According to r2SCAN, the (11-20) surface of RuRh2Co (R-3m) (5.3 Å film) (remark: doubtful) has a work function Φ of 4.5 eV.